DFT results

crystal; space group; theory; result
TlF; No. 215; HSE06; calculated energy band gap 3.22 eV
ScMnNi2; No. 225; r2SCAN; volume per atom 14.0 A^3/atom